Simulation summary

At the r²SCAN+rVV10 level, AgC2S2O6F6 (P-1, no. 2) shows a crystal elongation from the Wulff construction of 1.41, an equilibrium morphology flatness of 1.97, an area fraction of the dominant facet family in the Wulff shape of 49 %, a mean surface energy of the equilibrium morphology of 0.14 J m-2 and an E_f of a 5 nm nanoparticle of -1.366 eV atom⁻¹.

At the DFT-r2SCAN level, Nb2InB (P6_3/mmc, no. 194) shows a crystal elongation from the Wulff construction of 1, an equilibrium morphology flatness of 1.037, an area fraction of the dominant facet family in the Wulff shape of 37 %, a mean surface energy of the equilibrium morphology of 2.15 J m-2, an E_f of a 5 nm nanoparticle of -0.189 eV atom⁻¹ and a sphericity of the equilibrium crystal shape of 0.93.